{"formula": "amorphous In-Ga-Zn oxide (In:Ga:Zn = 2:1:2)", "case": "In atom (neighbours O at 2.08, 2.12, 2.16, 2.16 and 2.22 Å; nearest metal Zn at 3.03 Å; 3.17 Å from the defect) at interstitial H (charge 0; as H on metal; nearest metals Zn at 1.7 Å, In at 2.0 Å, Zn at 3.1 Å, In at 3.2 Å and Ga at 3.3 Å)", "xc": "LAK on r²SCAN geometries", "remark": "a learned potential made the glass; the structure isn't a minimum in HSE06; the isotropic part lacks core polarization; this form is never the stable one in HSE06", "¹¹⁵In isotropic hyperfine coupling constant [MHz]": -66.3, "¹¹⁵In hyperfine interaction along the principal axis of weakest coupling [MHz]": -64.1, "middle eigenvalue of the In-115 hyperfine matrix (ordered by magnitude) [MHz]": -65.6, "principal hyperfine parameter Aii of ¹¹⁵In (largest in magnitude) [MHz]": -69.2}
{"formula": "reduced-density amorphous InGaZnO4 (ρ = 5.24 g cm⁻³)", "case": "In atom (neighbours O at 2.04, 2.11, 2.16 and 2.51 Å; nearest metal Zn at 3.05 Å; 1.94 Å from the defect) with the most spin in its sphere at an O vacancy holding one H (charge 0; as H on metal; the missing O was bonded to 2 In and 1 Zn; nearest metals In at 1.8 Å, In at 1.9 Å, Zn at 2.2 Å, Zn at 2.5 Å and In at 3.5 Å)", "xc": "r2SCAN meta-GGA", "remark": "not checked against measurements; a learned potential made the glass; this method's Ga and In couplings were 30 to 70% too small in two measured radicals; the isotropic part lacks core polarization; this form is never the stable one in HSE06", "¹¹⁵In isotropic hyperfine coupling constant [MHz]": 2695, "¹¹⁵In hyperfine interaction along the principal axis of weakest coupling [MHz]": 2620, "middle eigenvalue of the In-115 hyperfine matrix (ordered by magnitude) [MHz]": 2624, "principal hyperfine parameter Aii of ¹¹⁵In (largest in magnitude) [MHz]": 2840}
{"formula": "amorphous In-Ga-Zn oxide (In:Ga:Zn = 3:2:1)", "case": "In atom (neighbours O at 2.10, 2.12, 2.12, 2.17 and 2.19 Å; nearest metal Ga at 3.00 Å; 3.94 Å from the defect) at an O vacancy (charge +1; the missing O was bonded to 1 In, 1 Ga and 2 Zn; nearest metals Ga at 1.9 Å, Zn at 2.2 Å, Zn at 2.2 Å, In at 2.4 Å and In at 3.5 Å)", "xc": "LAK on r²SCAN geometries", "remark": "not checked against measurements; a learned potential made the glass; it may ionize in a larger cell; the isotropic part lacks core polarization; this form is never the stable one in HSE06", "¹¹⁵In isotropic hyperfine coupling constant [MHz]": 98.0, "¹¹⁵In hyperfine interaction along the principal axis of weakest coupling [MHz]": 96.0, "middle eigenvalue of the In-115 hyperfine matrix (ordered by magnitude) [MHz]": 96.0, "principal hyperfine parameter Aii of ¹¹⁵In (largest in magnitude) [MHz]": 102}
{"formula": "amorphous In-Ga-Zn-O (In:Ga:Zn = 1:1:2)", "case": "In atom (neighbours O at 2.13, 2.14, 2.16, 2.19, 2.25 and 2.39 Å; nearest metal In at 2.98 Å; 5.56 Å from the defect) at an O vacancy holding one H (charge 0; as H on metal; the missing O was bonded to 1 In and 2 Zn; nearest metals Zn at 1.8 Å, Zn at 2.2 Å, Zn at 2.8 Å, In at 3.0 Å and Zn at 3.3 Å)", "xc": "r2SCAN meta-GGA", "remark": "not checked against measurements; a learned potential made the glass; it may ionize in a larger cell; this method's Ga and In couplings were 30 to 70% too small in two measured radicals; the isotropic part lacks core polarization; this form is never the stable one in HSE06", "¹¹⁵In isotropic hyperfine coupling constant [MHz]": 207, "¹¹⁵In hyperfine interaction along the principal axis of weakest coupling [MHz]": 204, "middle eigenvalue of the In-115 hyperfine matrix (ordered by magnitude) [MHz]": 204, "principal hyperfine parameter Aii of ¹¹⁵In (largest in magnitude) [MHz]": 213}
{"formula": "amorphous In-Ga-O with In:Ga = 3:1", "case": "In atom (neighbours O at 2.07, 2.07, 2.16, 2.29 and 2.29 Å; nearest metal Ga at 3.01 Å; 2.13 Å from the defect) at an O vacancy (charge +1; the missing O was bonded to 2 In and 1 Ga; nearest metals Ga at 1.8 Å, In at 2.1 Å, In at 2.7 Å, In at 2.9 Å and In at 3.7 Å)", "xc": "HSE06 on r²SCAN geometries", "remark": "not checked against measurements; a learned potential made the glass; this method's Ga and In couplings were 30 to 70% too small in two measured radicals; the isotropic part lacks core polarization; this form is never the stable one in HSE06", "¹¹⁵In isotropic hyperfine coupling constant [MHz]": 353, "¹¹⁵In hyperfine interaction along the principal axis of weakest coupling [MHz]": 323, "middle eigenvalue of the In-115 hyperfine matrix (ordered by magnitude) [MHz]": 327, "principal hyperfine parameter Aii of ¹¹⁵In (largest in magnitude) [MHz]": 409}
{"formula": "amorphous In-Ga-Zn oxide (In:Ga:Zn = 3:1:1)", "case": "In atom (neighbours O at 2.11, 2.12, 2.17, 2.18 and 2.22 Å; nearest metal Ga at 3.00 Å; 2.24 Å from the defect) at an O vacancy (charge +1; the missing O was bonded to 4 In; nearest metals In at 2.1 Å, In at 2.2 Å, In at 2.6 Å, In at 2.6 Å and In at 3.7 Å)", "xc": "LAK on r²SCAN geometries", "remark": "not checked against measurements; a learned potential made the glass; the structure isn't a minimum in HSE06; it may ionize in a larger cell; the isotropic part lacks core polarization; this form is never the stable one in HSE06", "¹¹⁵In isotropic hyperfine coupling constant [MHz]": 748, "¹¹⁵In hyperfine interaction along the principal axis of weakest coupling [MHz]": 721, "middle eigenvalue of the In-115 hyperfine matrix (ordered by magnitude) [MHz]": 722, "principal hyperfine parameter Aii of ¹¹⁵In (largest in magnitude) [MHz]": 801}
{"formula": "amorphous In-Ga oxide (In:Ga = 1:2)", "case": "In atom (neighbours O at 2.04, 2.10, 2.17, 2.26, 2.37 and 2.41 Å; nearest metal Ga at 2.96 Å; 5.94 Å from the defect) at an O vacancy holding one H (charge 0; as H on metal; the missing O was bonded to 2 In and 1 Ga; nearest metals Ga at 1.8 Å, In at 2.2 Å, In at 2.3 Å, Ga at 3.0 Å and Ga at 3.4 Å)", "xc": "HSE06 on r²SCAN geometries", "remark": "not checked against measurements; a learned potential made the glass; this method's Ga and In couplings were 30 to 70% too small in two measured radicals; the isotropic part lacks core polarization; this form is never the stable one in HSE06", "¹¹⁵In isotropic hyperfine coupling constant [MHz]": 48.9, "¹¹⁵In hyperfine interaction along the principal axis of weakest coupling [MHz]": 47.6, "middle eigenvalue of the In-115 hyperfine matrix (ordered by magnitude) [MHz]": 47.7, "principal hyperfine parameter Aii of ¹¹⁵In (largest in magnitude) [MHz]": 51.4}
{"formula": "amorphous In-Zn-O with In:Zn = 1:3", "case": "In atom (neighbours O at 2.04, 2.11, 2.13, 2.14 and 2.44 Å; nearest metal Zn at 3.06 Å; 2.52 Å from the defect) at an O vacancy (charge +1; the missing O was bonded to 2 In and 2 Zn; nearest metals In at 2.0 Å, Zn at 2.4 Å, In at 2.5 Å, Zn at 2.7 Å and Zn at 2.8 Å)", "xc": "LAK on r²SCAN geometries", "remark": "not checked against measurements; a learned potential made the glass; it may ionize in a larger cell; the isotropic part lacks core polarization; this form is never the stable one in HSE06", "¹¹⁵In isotropic hyperfine coupling constant [MHz]": 138, "¹¹⁵In hyperfine interaction along the principal axis of weakest coupling [MHz]": 131, "middle eigenvalue of the In-115 hyperfine matrix (ordered by magnitude) [MHz]": 132, "principal hyperfine parameter Aii of ¹¹⁵In (largest in magnitude) [MHz]": 150}
{"formula": "amorphous In-Ga-Zn-O (In:Ga:Zn = 1:1:4)", "case": "In atom (neighbours O at 2.06, 2.14, 2.15, 2.16 and 2.36 Å; nearest metal Zn at 2.99 Å; 5.03 Å from the defect) at an O vacancy (charge +1; the missing O was bonded to 4 Zn; nearest metals Zn at 1.9 Å, Zn at 2.1 Å, Zn at 2.3 Å, Zn at 3.1 Å and In at 3.5 Å)", "xc": "r2SCAN meta-GGA", "remark": "not checked against measurements; a learned potential made the glass; this method's Ga and In couplings were 30 to 70% too small in two measured radicals; the isotropic part lacks core polarization; this form is never the stable one in HSE06", "¹¹⁵In isotropic hyperfine coupling constant [MHz]": 63.1, "¹¹⁵In hyperfine interaction along the principal axis of weakest coupling [MHz]": 61.8, "middle eigenvalue of the In-115 hyperfine matrix (ordered by magnitude) [MHz]": 62.1, "principal hyperfine parameter Aii of ¹¹⁵In (largest in magnitude) [MHz]": 65.2}
{"formula": "amorphous In-Ga-O with In:Ga = 2:1", "case": "In atom (neighbours O at 2.12, 2.16, 2.20, 2.23 and 2.25 Å; nearest metal Ga at 3.04 Å; 2.1 Å from the defect) with the most spin in its sphere at an O vacancy (charge +1; the missing O was bonded to 1 In and 2 Ga; nearest metals Ga at 2.0 Å, In at 2.1 Å, Ga at 2.6 Å, Ga at 2.9 Å and In at 3.6 Å)", "xc": "r2SCAN meta-GGA", "remark": "not checked against measurements; a learned potential made the glass; the structure isn't a minimum in HSE06; it may ionize in a larger cell; this method's Ga and In couplings were 30 to 70% too small in two measured radicals; the isotropic part lacks core polarization; this form is never the stable one in HSE06", "¹¹⁵In isotropic hyperfine coupling constant [MHz]": 2162, "¹¹⁵In hyperfine interaction along the principal axis of weakest coupling [MHz]": 2115, "middle eigenvalue of the In-115 hyperfine matrix (ordered by magnitude) [MHz]": 2119, "principal hyperfine parameter Aii of ¹¹⁵In (largest in magnitude) [MHz]": 2253}
{"formula": "amorphous In-Ga-Zn-O (In:Ga:Zn = 1:2:1)", "case": "In atom (neighbours O at 2.10, 2.10, 2.11, 2.13 and 2.20 Å; nearest metal Ga at 2.98 Å; 5.59 Å from the defect) at an O vacancy holding one H (charge 0; as H on metal; the missing O was bonded to 1 In, 1 Ga and 1 Zn; nearest metals Ga at 1.8 Å, In at 2.1 Å, Zn at 2.5 Å, Ga at 2.9 Å and Zn at 3.1 Å)", "xc": "HSE06 on r²SCAN geometries", "remark": "not checked against measurements; a learned potential made the glass; it may ionize in a larger cell; this method's Ga and In couplings were 30 to 70% too small in two measured radicals; the isotropic part lacks core polarization; this form is never the stable one in HSE06", "¹¹⁵In isotropic hyperfine coupling constant [MHz]": 184, "¹¹⁵In hyperfine interaction along the principal axis of weakest coupling [MHz]": 178, "middle eigenvalue of the In-115 hyperfine matrix (ordered by magnitude) [MHz]": 179, "principal hyperfine parameter Aii of ¹¹⁵In (largest in magnitude) [MHz]": 196}
{"formula": "amorphous In-Ga-Zn oxide (In:Ga:Zn = 5:1:6)", "case": "In atom (neighbours O at 2.07, 2.14, 2.19, 2.21, 2.22 and 2.42 Å; nearest metal Zn at 2.93 Å; 5.64 Å from the defect) at an O vacancy (charge +1; the missing O was bonded to 2 In and 2 Zn; nearest metals In at 2.0 Å, Zn at 2.1 Å, In at 2.2 Å, Zn at 2.6 Å and Ga at 3.6 Å)", "xc": "r2SCAN meta-GGA", "remark": "not checked against measurements; a learned potential made the glass; this method's Ga and In couplings were 30 to 70% too small in two measured radicals; the isotropic part lacks core polarization; this form is never the stable one in HSE06", "¹¹⁵In isotropic hyperfine coupling constant [MHz]": 37.8, "¹¹⁵In hyperfine interaction along the principal axis of weakest coupling [MHz]": 34.9, "middle eigenvalue of the In-115 hyperfine matrix (ordered by magnitude) [MHz]": 35.3, "principal hyperfine parameter Aii of ¹¹⁵In (largest in magnitude) [MHz]": 43.1}